Compound  Space group  Functional  Unscreened plasma energy of free electrons [eV]  Lowest plasmon [eV]  Plasmonic quality −ε1/ε2 at 633 nm  Sunlight absorbed by an opaque piece [%]  Daylight through a 10 nm film [%]  Mean interband ε2 from 800 to 2500 nm
Sr₂MgIn  No. 225  r²SCAN  4.14  9.89  0.35  38  28  22